Calculated properties

the aqueous cleavage of the Ga-O bond of Ga(OH)2(H2O)-OSn(OH)3 (a cluster model of an oxide of In, Ga, Zn or Sn, such as IGZO or ITO) by water, 3 further explicit waters, in pure water, hydrolysis by ωB97M-V/SMD//B3LYP-D4 (remark: this method missed its lab check; includes the metal's uptake of water; the metal may hold too few waters; forms with a further bridge, which can be much lower, were left out) → electronic energy of the reactant complex relative to the isolated reactants -119.0 kJ/mol, electronic energy of the Ga–O bond-breaking TS with respect to the isolated reactants -85.3 kJ/mol, electronic energy of the post-reactive complex measured from the reactants at infinite separation -99.2 kJ/mol
Si-O bond-breaking step in wet etching of Hf silicate by aqueous HF plus H3O⁺ (cluster model Si(OH)3-OHf(OH)3), 3 further explicit waters, etchant at 1 mol/L, its parts already together, associative path by ωB97M-V/SMD//B3LYP-D4 (remark: this method missed its lab check; includes the metal's uptake of water; the metal may hold too few waters; forms with a further bridge, which can be much lower, were left out) → electronic energy of the reactant complex relative to the isolated reactants -183.7 kJ/mol, electronic energy of INT1 (adduct) relative to the isolated reactants -160.1 kJ/mol, Eel(TS2, 2 H transfers) − Eel(separated reactants) -127.6 kJ/mol, electronic energy of the second intermediate (adduct) relative to the isolated reactants -173.9 kJ/mol, electronic energy of the third saddle point (Si-O breaking) relative to the separated-reactant limit -153.1 kJ/mol, electronic energy of the post-reactive complex measured from the reactants at infinite separation -167.5 kJ/mol
aqueous cleavage of the Si-O bond of Si(OH)3-OSi(OH)3 (a cluster model of SiO2) by water (helped by acetic acid), 3 further explicit waters, etchant at 1 mol/L, associative path by ωB97M-V/SMD//B3LYP-D4 (remark: this method missed its lab check) → electronic energy of the reactant complex relative to the isolated reactants -75.1 kJ/mol, TS1 electronic energy relative to infinitely separated reactants (Si-O bond forming, 2 H transfers) 7.7 kJ/mol, electronic energy of INT1 (adduct) relative to the isolated reactants -13.5 kJ/mol, Eel(TS2, 2 H transfers) − Eel(separated reactants) 10.4 kJ/mol, electronic energy of the second intermediate (adduct) relative to the isolated reactants -10.0 kJ/mol, electronic energy of the third saddle point (Si-O breaking) relative to the separated-reactant limit -8.8 kJ/mol
breaking of the Si-O bond of Si(OH)F2-OH with H3PO4 as the aqueous etchant, 3 further explicit waters, etchant at 1 mol/L, associative path by ωB97M-V/SMD//B3LYP-D4 (remark: this method missed its lab check) → electronic energy of the reactant complex relative to the isolated reactants -53.1 kJ/mol, electronic energy of transition state 1 (silicon–oxygen bond formation) referenced to the infinitely separated reactants -37.3 kJ/mol, electronic energy of INT1 (adduct) relative to the isolated reactants -52.1 kJ/mol, electronic energy of TS2 (H transfer) relative to the separated reactants -31.2 kJ/mol, electronic energy of the second intermediate (adduct) relative to the isolated reactants -44.8 kJ/mol, electronic energy of adduct INT3 minus the sum of the electronic energies of the isolated reactants -44.6 kJ/mol
the aqueous cleavage of the Si-N bond of Si(OH)3-NH2 (a cluster model of silicon nitride) by water, 1 further explicit water, in pure water, associative path by ωB97M-V/SMD//B3LYP-D4 (remark: this method missed its lab check) → electronic energy of the reactant complex relative to the isolated reactants -35.3 kJ/mol, TS1 electronic energy relative to infinitely separated reactants (Si-O bond forming, 2 H transfers) 14.3 kJ/mol, electronic energy of the adduct intermediate relative to the separated reactants -68.2 kJ/mol, electronic energy of TS2 (Si-N bond cleavage) relative to the separated reactants -45.9 kJ/mol, electronic energy of the post-reactive complex measured from the reactants at infinite separation -75.2 kJ/mol
aqueous Si(GeH3)F2-GeH3 + HF2⁻ reaction (Si–Ge cleavage, SiGe cluster model), 3 further explicit waters, etchant at 1 mol/L, associative path by ωB97M-V/SMD//B3LYP-D4 (remark: this method missed its lab check) → electronic energy of the reactant complex relative to the isolated reactants -40.4 kJ/mol, electronic energy of transition state 1 (silicon–fluorine bond formation) referenced to the infinitely separated reactants -44.2 kJ/mol, electronic energy of INT1 (adduct) relative to the isolated reactants -65.2 kJ/mol, electronic energy of the second transition state relative to the separated reactants (Si-F forms and H transfer) -34.1 kJ/mol, electronic energy of the second intermediate (adduct) relative to the isolated reactants -59.2 kJ/mol, electronic energy of the third saddle point (Si-Ge breaking) relative to the separated-reactant limit -38.1 kJ/mol
Ti–O bond cleavage in the titanium silicate cluster model Ti(OH)3–OSi(OH)3 by aqueous H2O2 with the reagent's O–O bond left intact, 3 further explicit waters, etchant at 1 mol/L, a path on which the metal first binds the new group by ωB97M-V/SMD//B3LYP-D4 (remark: this method missed its lab check; includes the metal's uptake of water; the metal may hold too few waters; forms with a further bridge, which can be much lower, were left out) → electronic energy of the reactant complex relative to the isolated reactants -63.8 kJ/mol, electronic energy of transition state 1 (titanium–oxygen bond formation) referenced to the infinitely separated reactants -27.1 kJ/mol, electronic energy of the pre-cleavage intermediate bearing a new non-water ligand on the metal, referenced to the free reactants -36.2 kJ/mol, electronic energy of TS2 (Ti-O bond cleavage) relative to the separated reactants -29.5 kJ/mol, electronic energy of the post-reactive complex measured from the reactants at infinite separation -72.9 kJ/mol
aqueous cleavage of the Ge-Si bond of Ge(OSiH3)3-SiH3 (a cluster model of SiGe under its native oxide) by HF, 3 further explicit waters, etchant at 1 mol/L, direct path with no adduct by ωB97M-V/SMD//B3LYP-D4 (remark: this method missed its lab check) → electronic energy of the reactant complex relative to the isolated reactants -34.3 kJ/mol, electronic energy of the transition state relative to the separated reactants (Ge-F forms, Ge-Si breaks and 4 H transfers) 145.7 kJ/mol, electronic energy of the post-reactive complex measured from the reactants at infinite separation -56.6 kJ/mol
aqueous cleavage of the Si-Si bond of SiF-Si at a corner of a ten-atom cage cut from silicon and capped with H, as on a (111) face (a cluster model of silicon) by F⁻, 3 further explicit waters, etchant at 1 mol/L, associative path by ωB97M-V/SMD//B3LYP-D4 (remark: this method missed its lab check) → electronic energy of the reactant complex relative to the isolated reactants -28.6 kJ/mol, electronic energy of transition state 1 (silicon–fluorine bond formation) referenced to the infinitely separated reactants -28.7 kJ/mol, electronic energy of INT1 (adduct) relative to the isolated reactants -47.1 kJ/mol, electronic energy of the bond-cleaved second intermediate (new substituent at the center) measured from the reactants at infinite separation -8.7 kJ/mol, electronic energy of the third intermediate relative to the separated reactants (with the bond broken and a new group on the center) -10.7 kJ/mol, ΔE_elec(separated reactants → TS4, H transfer) 0.2 kJ/mol
the aqueous cleavage of the Si-O bond of Si(NHSiH3)(OSiH3)(OH)-OSiH3 (a cluster model of silicon oxynitride) by HF with H3O⁺, 3 further explicit waters, etchant at 1 mol/L, its parts already together, associative path by ωB97M-V/SMD//B3LYP-D4 (remark: this method missed its lab check) → electronic energy of the reactant complex relative to the isolated reactants -45.3 kJ/mol, electronic energy change from the isolated reactants to the first TS (silicon–fluorine bond formation and hydrogen transfer) -44.0 kJ/mol, electronic energy of the adduct intermediate relative to the separated reactants -97.1 kJ/mol, E_elec(TS2, Si–O breaking and H transfer) − E_elec(separated reactants) -43.6 kJ/mol, electronic energy of the post-reactive complex measured from the reactants at infinite separation -55.9 kJ/mol
aqueous InF2(H2O)-OIn(OH)2(H2O) + HF2⁻ reaction (In–O cleavage, In2O3 cluster model), 3 further explicit waters, etchant at 1 mol/L, a path on which the metal first binds the new group by ωB97M-V/SMD//B3LYP-D4 (remark: this method missed its lab check; includes the metal's uptake of water; the metal may hold too few waters; forms with a further bridge, which can be much lower, were left out) → electronic energy of the reactant complex relative to the isolated reactants -158.9 kJ/mol, electronic energy of transition state 1 (indium–fluorine bond formation) referenced to the infinitely separated reactants -138.0 kJ/mol, ΔEel(INT1, bond intact, new non-aqua ligand on the metal) vs. separated reactants -192.5 kJ/mol, relative electronic energy of TS2 (In–F bond forming, separated reactants = 0) -148.0 kJ/mol, electronic energy of the second reaction intermediate referenced to the free reactants (before bond cleavage, metal bearing a new non-water ligand) -191.2 kJ/mol, electronic energy of the third saddle point (In-O breaking) relative to the separated-reactant limit -146.1 kJ/mol
cleavage of the Si–C bond in Si(OH)3-CH2SiH3 (model cluster for SiC or SiCO) by aqueous OH⁻, 4 further explicit waters, etchant at 1 mol/L, associative path by ωB97M-V/SMD//B3LYP-D4 (remark: this method missed its lab check) → electronic energy of the reactant complex relative to the isolated reactants -83.0 kJ/mol, electronic energy change from the isolated reactants to the first TS (silicon–oxygen bond formation and hydrogen transfer) -28.6 kJ/mol, electronic energy of the adduct intermediate relative to the separated reactants -59.8 kJ/mol, E_elec(TS2, Si–C breaking and H transfer) − E_elec(separated reactants) 17.8 kJ/mol, electronic energy of the post-reactive complex measured from the reactants at infinite separation -159.7 kJ/mol